DFT results

| Compound | Theory | Minimum adsorbate–surface N–Co distance [Å] | d_max(C-H) within the adsorbate [Å] | C–N bond distance in the adsorbate [Å] | N–H bond distance in the adsorbate [Å] |
|---|---|---|---|---|---|
| CH3NH adsorbed on the Co(0001) surface | rev-vdW-DF2 | 1.97 | 1.11 | 1.48 | 1.03 |